First-principles data

| formula | symmetry | system | functional | remark | highest zone-center phonon [cm-1] |
|---|---|---|---|---|---|
| Sn3VN | C2/m | - | PET-OMAD-S (machine-learned potential) | without LO-TO splitting | 734 |
| Y2ScInN4 | Cmmm | - | GGA-PBEsol | without LO-TO splitting | 614 |
| Li3N | P6/mmm | -2% biaxial strain in the (0001) plane | AM05 | without LO-TO splitting | 663 |
| CaPt3Si2 | P6/mmm | - | SevenNet-l3i5 (machine-learned potential) | without LO-TO splitting | 363 |